crystal  symmetry  theory  result
ordered LaPd₂In₀.₅Al₀.₅  P3̄m1  r²SCAN  nearest-neighbour bond length d(Pd–Al) 2.69 angstrom; nearest-neighbour bond length d(Pd–In) 2.72 angstrom; nearest-neighbour bond length d(La–Pd) 3.00 angstrom
MgNpS₃  P2₁/m  r²SCAN  nearest-neighbour bond length d(Mg–S) 2.55 angstrom; nearest-neighbour bond length d(Np–S) 2.75 angstrom
AgTe2  Pa-3  r2SCAN+rVV10  nearest-neighbour spacing d(Te–Te) 2.72 angstrom; nearest-neighbour bond length d(Ag–Te) 2.91 angstrom
As₃CuNa₃  C2/m  r²SCAN  nearest-neighbour spacing d(As–As) 2.45 angstrom; nearest-neighbour bond length d(Cu–As) 2.45 angstrom; nearest-neighbour bond length d(Na–As) 2.93 angstrom